Calculated properties

Ca2HfNbSb4 (P2/m)
functional: r2SCAN meta-GGA
avg. NN distance at the Nb site (6 neighbors): 2.871 angstrom

NbSb4 (C2/c)
functional: DFT (PBEsol)
avg. NN distance at the Nb site (6 neighbors): 2.768 angstrom

Nb2S5 (C2/c)
functional: r2SCAN meta-GGA
avg. NN distance at the Nb site (6 neighbors): 2.538 angstrom